Simulation summary

Ga5AlP4As2 [Cm]
functional: DFT-LDA
remark: doubtful: it includes the strain energy of another functional's geometry
ΔHf: -0.40 eV per atom

RuCo4NiAl2 [R-3m]
functional: r2SCAN meta-GGA
ΔHf: -0.25 eV per atom

Sb3Se4 [R-3m]
functional: HSE06+D3(BJ)
remark: doubtful: it includes the strain energy of another functional's geometry
ΔHf: -0.15 eV per atom

Zr2VSi2 [P4/mbm]
functional: DFT (PBEsol)
ΔHf: -0.83 eV per atom

Co3Ni3Ru2 [Pmmm]
functional: DFT (PBEsol)
ΔHf: 0.12 eV per atom

Ag2HgSnS2Se2 [Cm]
functional: r2SCAN meta-GGA
ΔHf: -0.29 eV per atom

T′-type La3Ni2O6
functional: DFT (PBEsol)
ΔHf: -2.57 eV per atom

Rh3Pd5 [I-4m2]
functional: PET-OMAD-S (machine-learned potential)
ΔHf: 0.09 eV per atom

MoSi3C4 [Fmm2], ordered, space group Aem2
functional: vdW-DF2
remark: doubtful: it includes the strain energy of another functional's geometry
ΔHf: 0.15 eV per atom

Ta2Nb3 [I4/mmm]
functional: HSE06 hybrid DFT
ΔHf: 0.00 eV per atom

WNb2S4Se2 [P3m1]
functional: rev-vdW-DF2
ΔHf: -0.99 eV per atom

CaAuGa [Pnma]
functional: DFT (PBEsol)
ΔHf: -0.74 eV per atom